1. Cu2BeBr4 in I-42m, No. 121: MACE-MPA-0 (machine-learned potential) lowest zone-centre optic mode frequency (negative when imaginary) 43.21 1/cm